At the DFT (PBEsol) level, SrGeTeO6 (P312) shows a net magnetic moment μ of 0.00 μ_B/atom.